Computed values

formula  symmetry  functional  result
ScMg2Rh3  P-3m1  r2SCAN  states at the Fermi level per eV per atom of its element (Sc 3d) 0.23; states at the Fermi level per eV per atom of its element (Rh 4d) 0.44
ScPt7P2  I4/mmm  r2SCAN  states at the Fermi level per eV per atom of its element (Sc 3d) 0.15; states at the Fermi level per eV per atom of its element (Pt 5d) 0.18; states at the Fermi level per eV per atom of its element (P 3p) 0.23
Sc8SiSe4S3  R-3m  r2SCAN  states at the Fermi level per eV per atom of its element (Sc 3d) 0.79; states at the Fermi level per eV per atom of its element (Si 3p) 0.077; states at the Fermi level per eV per atom of its element (Se 4p) 0.069; states at the Fermi level per eV per atom of its element (S 3p) 0.039
LaFe9Si4  I4/mcm  r2SCAN  states at the Fermi level per eV per atom of its element (La 5d) 0.71; states at the Fermi level per eV per atom of its element (La 4f) 0.11; states at the Fermi level per eV per atom of its element (Fe 3d) 0.67; states at the Fermi level per eV per atom of its element (Si 3p) 0.41
GdPaMn4Si4  P4/mmm  r2SCAN  states at the Fermi level per eV per atom of its element (Gd 5d) 0.37; states at the Fermi level per eV per atom of its element (Gd 4f) 0.017; states at the Fermi level per eV per atom of its element (Pa 6d) 0.45; states at the Fermi level per eV per atom of its element (Pa 5f) 1.53; states at the Fermi level per eV per atom of its element (Mn 3d) 0.55; states at the Fermi level per eV per atom of its element (Si 3p) 0.11
AgAuF  P3m1  r2SCAN  states at the Fermi level per eV per atom of its element (Ag 4d) 0.054; states at the Fermi level per eV per atom of its element (Au 5d) 0.059; states at the Fermi level per eV per atom of its element (F 2p) 0.058
Ba2RhSn  R3m  r2SCAN+rVV10  states at the Fermi level per eV per atom of its element (Ba 5d) 0.69; states at the Fermi level per eV per atom of its element (Rh 4d) 0.94; states at the Fermi level per eV per atom of its element (Sn 5s) 0.045; states at the Fermi level per eV per atom of its element (Sn 5p) 0.88
Ca2CuZn2Sb3  P6_3/mmc  r2SCAN+rVV10  states at the Fermi level per eV per atom of its element (Ca 3d) 0.003; states at the Fermi level per eV per atom of its element (Cu 3d) 0.007; states at the Fermi level per eV per atom of its element (Zn 3d) 0.00; states at the Fermi level per eV per atom of its element (Sb 5s) 0.001; states at the Fermi level per eV per atom of its element (Sb 5p) 0.013
TiTa6C3S6  C2/m  r2SCAN  states at the Fermi level per eV per atom of its element (Ti 3d) 1.75; states at the Fermi level per eV per atom of its element (Ta 5d) 0.39; states at the Fermi level per eV per atom of its element (C 2p) 0.061; states at the Fermi level per eV per atom of its element (S 3p) 0.10
IrCu3Zn  P2_1/m  r2SCAN  states at the Fermi level per eV per atom of its element (Ir 5d) 0.78; states at the Fermi level per eV per atom of its element (Cu 3d) 0.16; states at the Fermi level per eV per atom of its element (Zn 3d) 0.011
La6MgCo2  C2/m  r2SCAN  states at the Fermi level per eV per atom of its element (La 5d) 0.74; states at the Fermi level per eV per atom of its element (La 4f) 0.085; states at the Fermi level per eV per atom of its element (Co 3d) 0.49
BaMgGa2Al2  P-3m1  r2SCAN  states at the Fermi level per eV per atom of its element (Ba 5d) 0.69; states at the Fermi level per eV per atom of its element (Ga 4s) 0.071; states at the Fermi level per eV per atom of its element (Ga 4p) 0.52; states at the Fermi level per eV per atom of its element (Al 3p) 0.29
Ba3AuSn3  C2/m  r2SCAN  states at the Fermi level per eV per atom of its element (Ba 5d) 0.37; states at the Fermi level per eV per atom of its element (Au 5d) 0.091; states at the Fermi level per eV per atom of its element (Sn 5s) 0.009; states at the Fermi level per eV per atom of its element (Sn 5p) 0.47
Hf6PtAu  Pm-3  r2SCAN  states at the Fermi level per eV per atom of its element (Hf 5d) 1.04; states at the Fermi level per eV per atom of its element (Pt 5d) 0.22; states at the Fermi level per eV per atom of its element (Au 5d) 0.098
YNiGa3Ge  I4mm  r2SCAN  states at the Fermi level per eV per atom of its element (Y 4d) 0.42; states at the Fermi level per eV per atom of its element (Ni 3d) 0.38; states at the Fermi level per eV per atom of its element (Ga 4s) 0.089; states at the Fermi level per eV per atom of its element (Ga 4p) 0.22; states at the Fermi level per eV per atom of its element (Ge 4s) 0.071; states at the Fermi level per eV per atom of its element (Ge 4p) 0.26
LaPt2In  P6_3/mmc  r2SCAN  states at the Fermi level per eV per atom of its element (La 5d) 0.52; states at the Fermi level per eV per atom of its element (La 4f) 0.072; states at the Fermi level per eV per atom of its element (Pt 5d) 0.17; states at the Fermi level per eV per atom of its element (In 5s) 0.060; states at the Fermi level per eV per atom of its element (In 5p) 0.62